Calculated properties

DFT-r2SCAN gives a vacancy–Li defect pair (V(Hf)–Li(i)) in monoclinic hafnia [P21/c, monoclinic] (charge state -1) (remark: such values missed their lab check, which had only other elements; the frozen core may make Hf's shifts 10 to 20% too large) an initial-state Hf 4f binding-energy shift from the perfect crystal (one atom 3.2 Å from the defect's centre, the lower in value of 2 sorts there) of -0.38 eV, an initial-state Hf 4f binding-energy shift from the perfect crystal (one atom 3.2 Å from the defect's centre, the higher in value of 2 sorts there) of -0.14 eV, an initial-state Hf 4f binding-energy shift from the perfect crystal (one atom 3.5 Å from the defect's centre, the lower in value of 2 sorts there) of -0.34 eV, an initial-state Hf 4f binding-energy shift from the perfect crystal (one atom 3.5 Å from the defect's centre, the higher in value of 2 sorts there) of -0.27 eV, an initial-state Hf 4f binding-energy shift from the perfect crystal (one atom 3.6 Å from the defect's centre) of -0.49 eV and an initial-state Hf 4f binding-energy shift from the perfect crystal (one atom 3.7 Å from the defect's centre) of -0.09 eV.